Q: What does HSE06 give for Fe1 H1 Li3 O8 P2 (space group No. 2)?
A: The calculated least direct gap is 4.35 eV.

Task: estimate the r2SCAN+rVV10 result for Cd5 H2 O6 (space group No. 164).
Answer: calculated least direct gap 0.51 eV

Q: What does HSE06 give for Am1 F6 Zr1 (space group No. 67)?
A: The calculated least direct gap is 2.15 eV.

Task: estimate the HSE06 result for ordered Cs1.5Na0.5AgH3 (space group No. 164).
Answer: calculated least direct gap 3.12 eV and calculated band gap with spin-orbit coupling 2.81 eV